Simulation summary

Formula, Symmetry, Theory, Result
ZrTi3N3, "R3m, No. 160", anisotropic Eliashberg theory in r2SCAN, "superconducting temperature by anisotropic Eliashberg theory in r2SCAN, with any correction for spin-orbit coupling 3.7 K"
ThPt3Be, "P4mm, No. 99", PBEsol, bulk modulus 187 GPa
orthorhombic GeS, Pnma, "Boltzmann transport at a constant relaxation time (r2SCAN's bands fitted to HSE06's, with spin-orbit coupling)", conductivity mass with 10²¹ holes per cm³ at 600 K 1.07 mₑ; Seebeck coefficient with 10²¹ holes per cm³ at 600 K from the bands alone 121 μV/K; ratio of the best axis's peak power factor with electrons at 600 K to the worst axis's at that doping 2.5; ratio of the best axis's peak power factor with holes at 600 K to the worst axis's at that doping 2.5; complexity factor with 10²¹ electrons per cm³ at 600 K 6.3; complexity factor with 10²¹ holes per cm³ at 600 K 3.1
Mg4Ti5N9, C2/m, r2SCAN, lowest plasma frequency of any direction 2.05 eV; highest plasma frequency of any direction 3.37 eV; plasma frequency along a 2.14 eV; plasma frequency along b 3.37 eV; plasma frequency along c 2.21 eV; root-mean-square Fermi velocity 4.16 10⁵ m/s